{"formula": "van der Waals stack of 5 MoS2 monolayers arranged as AbA BaB AbA BaB AbA", "case": "stacking notation starts at the bottom, capitals mark anions", "xc": "optB86b-vdW", "remark": "not checked against measurements", "ΔV (electrostatic potential averaged over atomic sites, layer 2 − layer 1, counted from the bottom) [mV]": 7.6, "ΔV (electrostatic potential averaged over atomic sites, layer 3 − layer 2, counted from the bottom) [mV]": 0.0, "ΔV (electrostatic potential averaged over atomic sites, layer 4 − layer 3, counted from the bottom) [mV]": 0.0, "ΔV (electrostatic potential averaged over atomic sites, layer 5 − layer 4, counted from the bottom) [mV]": -7.6}
{"formula": "5-layer stack of BN in Ab Bc Cb Bc Cb stacking", "case": "stacking notation starts at the bottom, capitals mark anions", "xc": "HSE06 on r2SCAN+rVV10 geometries", "remark": "not checked against measurements", "ΔV (electrostatic potential averaged over atomic sites, layer 2 − layer 1, counted from the bottom) [mV]": 132.4, "ΔV (electrostatic potential averaged over atomic sites, layer 3 − layer 2, counted from the bottom) [mV]": 4.2, "ΔV (electrostatic potential averaged over atomic sites, layer 4 − layer 3, counted from the bottom) [mV]": -0.9, "ΔV (electrostatic potential averaged over atomic sites, layer 5 − layer 4, counted from the bottom) [mV]": -21.8}
{"formula": "a 3-layer stack of H-MoTe2 in AbA CaC AbA stacking", "case": "sites lettered from the bottom, anions in capitals", "xc": "DFT-LDA", "remark": "not checked against measurements", "ΔV (electrostatic potential averaged over atomic sites, layer 2 − layer 1, counted from the bottom) [mV]": 75.1, "ΔV (electrostatic potential averaged over atomic sites, layer 3 − layer 2, counted from the bottom) [mV]": -75.1}
{"formula": "5-layer stack of WS2 in AbA CaC BcB CaC AcA stacking", "case": "stacking notation starts at the bottom, capitals mark anions", "xc": "rev-vdW-DF2 with spin-orbit coupling", "remark": "not checked against measurements", "ΔV (electrostatic potential averaged over atomic sites, layer 2 − layer 1, counted from the bottom) [mV]": 68.5, "ΔV (electrostatic potential averaged over atomic sites, layer 3 − layer 2, counted from the bottom) [mV]": 60.3, "ΔV (electrostatic potential averaged over atomic sites, layer 4 − layer 3, counted from the bottom) [mV]": -60.4, "ΔV (electrostatic potential averaged over atomic sites, layer 5 − layer 4, counted from the bottom) [mV]": -9.1}
{"formula": "6-layer stack of InSe in AbbA BccB AbbA BccB AbbA BccB stacking", "case": "stacking notation starts at the bottom, capitals mark anions", "xc": "rev-vdW-DF2 with spin-orbit coupling", "remark": "not checked against measurements", "ΔV (electrostatic potential averaged over atomic sites, layer 2 − layer 1, counted from the bottom) [mV]": 11.6, "ΔV (electrostatic potential averaged over atomic sites, layer 3 − layer 2, counted from the bottom) [mV]": 16.4, "ΔV (electrostatic potential averaged over atomic sites, layer 4 − layer 3, counted from the bottom) [mV]": -11.1, "ΔV (electrostatic potential averaged over atomic sites, layer 5 − layer 4, counted from the bottom) [mV]": 8.4, "ΔV (electrostatic potential averaged over atomic sites, layer 6 − layer 5, counted from the bottom) [mV]": -32.2}
{"formula": "stack of 3 WSe2 monolayers arranged AbA, BcB, CaC from bottom to top", "case": "stacking notation starts at the bottom, capitals mark anions", "xc": "optB86b-vdW", "remark": "not checked against measurements", "ΔV (electrostatic potential averaged over atomic sites, layer 2 − layer 1, counted from the bottom) [mV]": -41.1, "ΔV (electrostatic potential averaged over atomic sites, layer 3 − layer 2, counted from the bottom) [mV]": -58.5}
{"formula": "3-layer stack of WSi2N4 in AbBcBbA BaAcAaB AbBcBbA stacking", "case": "stacking notation starts at the bottom, capitals mark anions", "xc": "DFT-LDA", "remark": "not checked against measurements", "ΔV (electrostatic potential averaged over atomic sites, layer 2 − layer 1, counted from the bottom) [mV]": 6.1, "ΔV (electrostatic potential averaged over atomic sites, layer 3 − layer 2, counted from the bottom) [mV]": -6.1}
{"formula": "a 3-layer stack of MoSe2 in AbA BcB CbC stacking", "case": "sites lettered from the bottom, anions in capitals", "xc": "r2SCAN+rVV10", "remark": "not checked against measurements", "ΔV (electrostatic potential averaged over atomic sites, layer 2 − layer 1, counted from the bottom) [mV]": -40.3, "interlayer charge transfer (electrons moving from layer 1 up to layer 2) [×10¹² cm⁻²]": 1.42, "ΔV (electrostatic potential averaged over atomic sites, layer 3 − layer 2, counted from the bottom) [mV]": -8.5, "interlayer charge transfer (electrons moving from layer 2 up to layer 3) [×10¹² cm⁻²]": 0.08}
{"formula": "stack of α-In2Se3 (fourfold side down), α-In2Se3 (fourfold side down) and α-In2Se3 (fourfold side up) (bottom to top) in AbBcA CaAbC BaCcB stacking", "case": "stacking notation starts at the bottom, capitals mark anions", "xc": "optB86b-vdW", "remark": "not checked against measurements; rough, as the gap is nearly or fully closed", "ΔV (electrostatic potential averaged over atomic sites, layer 2 − layer 1, counted from the bottom) [mV]": -780.7, "ΔV (electrostatic potential averaged over atomic sites, layer 3 − layer 2, counted from the bottom) [mV]": 60.5}
{"formula": "3-layer stack of GaS in AbbA BccB AbbA stacking", "case": "stacking notation starts at the bottom, capitals mark anions", "xc": "r2SCAN+rVV10", "remark": "not checked against measurements", "ΔV (electrostatic potential averaged over atomic sites, layer 2 − layer 1, counted from the bottom) [mV]": -4.9, "interlayer charge transfer (electrons moving from layer 1 up to layer 2) [×10¹² cm⁻²]": 0.50, "ΔV (electrostatic potential averaged over atomic sites, layer 3 − layer 2, counted from the bottom) [mV]": 4.9, "interlayer charge transfer (electrons moving from layer 2 up to layer 3) [×10¹² cm⁻²]": -0.50}
{"formula": "stack of α-In2Se3-type In2S3 (fourfold side down), α-In2Se3-type In2S3 (fourfold side down) and α-In2Se3-type In2S3 (fourfold side up) (bottom to top) in AbBcA BaAcB AcBbA stacking", "case": "stacking notation starts at the bottom, capitals mark anions", "xc": "r2SCAN+rVV10", "remark": "not checked against measurements; rough, as the gap is nearly or fully closed", "ΔV (electrostatic potential averaged over atomic sites, layer 2 − layer 1, counted from the bottom) [mV]": -1484.8, "interlayer charge transfer (electrons moving from layer 1 up to layer 2) [×10¹² cm⁻²]": -3.99, "ΔV (electrostatic potential averaged over atomic sites, layer 3 − layer 2, counted from the bottom) [mV]": 40.3, "interlayer charge transfer (electrons moving from layer 2 up to layer 3) [×10¹² cm⁻²]": -1.13}
{"formula": "3-layer stack of GaSe in AbbA BccB AbbA stacking", "case": "stacking notation starts at the bottom, capitals mark anions", "xc": "rev-vdW-DF2 with spin-orbit coupling", "remark": "not checked against measurements", "ΔV (electrostatic potential averaged over atomic sites, layer 2 − layer 1, counted from the bottom) [mV]": -15.1, "ΔV (electrostatic potential averaged over atomic sites, layer 3 − layer 2, counted from the bottom) [mV]": 15.1}
{"formula": "3-layer stack of MoSi2N4 in AbBcBbA BcCaCcB CbBaBbC stacking", "case": "stacking notation starts at the bottom, capitals mark anions", "xc": "rev-vdW-DF2", "remark": "not checked against measurements", "ΔV (electrostatic potential averaged over atomic sites, layer 2 − layer 1, counted from the bottom) [mV]": 138.2, "ΔV (electrostatic potential averaged over atomic sites, layer 3 − layer 2, counted from the bottom) [mV]": -0.7}